Calculated properties

compound & symmetry & method & result \\
\hline
Pb$_3$Si$_3$N$_8$ & P$\bar{6}$ & MACE-MPA-0+D3(BJ) (machine-learned potential) & shear modulus (Hill average) 31.96 GPa; Young's modulus (Hill average) 84.35 GPa; elastic constant C11 113.7 GPa; elastic constant C12 69.72 GPa; elastic constant C13 33.63 GPa; elastic constant C33 206.4 GPa \\
rock-salt GeS & - & PET-OMAD-S (machine-learned potential) & shear modulus (Hill average) 36.77 GPa; Young's modulus (Hill average) 93.81 GPa; elastic constant C11 180.8 GPa; elastic constant C12 14.10 GPa; elastic constant C44 19.72 GPa \\